First-principles data

amorphous Si3N4 with 4.3 NH2 and 4.3 NH per nm², reaction NH2* + CF3COOH → O2CCF3* + NH3, 1.16 nm² cell by rev-vdW-DF2//r2SCAN+rVV10 (remark: r2SCAN+rVV10 missed its lab check on barriers; its edge-sharing tetrahedra may be unusually reactive; one patch of a glass that a learned potential made; the slab has a lower form) => ΔE‡ (from the adsorbed state) 0.57 eV, saddle-point energy relative to the isolated reactants -0.29 eV, largest barrier from a minimum on the path itself 0.84 eV
clean tungsten (110) surface, reaction C6H18NSi2* + H2O → SiMe3(NHSiMe3) + OH* at a full inhibitor layer of hexamethyldisilazane (bound by SiMe3(NHSiMe3) → Si2C6H18N* + ½ H2; 2.0 per nm²), simulation cell cross-section 1.48 nm² by r2SCAN+rVV10 (remark: this method missed its lab check on layers' densities and losses; a higher saddle may lie on the way; includes a rearrangement of the surface; some of the layer's molecules broke further as it was packed) => ΔE‡ (from the adsorbed state) 1.02 eV
otherwise hydrogen-covered In₀.₂₅Ga₀.₇₅N(0001) surface, reaction NH2* + H* → NH3(g) (recombinative desorption) at two neighbouring top atoms (Ga-NH2 and Ga-H), 75% H coverage of the top-layer atoms, lateral cell area 1.11 nm² by RPBE//r2SCAN+rVV10 (remark: r2SCAN+rVV10 missed its lab check on barriers; one random arrangement of the alloy) => reaction barrier 1.22 eV, energy barrier of the reverse surface reaction, from adsorbed products 0.56 eV, overall reaction barrier, maximum energy rise from any state to a subsequent state, including product desorption 1.67 eV
bare Cu(111), reaction SiMe3(OMe) → C4H11OSi* + H* (by C-H scission; SiMe3(OMe) = methoxytrimethylsilane), 0.88 nm² cell by RPBE//r2SCAN+rVV10 (remark: r2SCAN+rVV10 missed its lab check on barriers) => ΔE‡ (from the adsorbed state) 1.63 eV, saddle-point energy relative to the isolated reactants 2.23 eV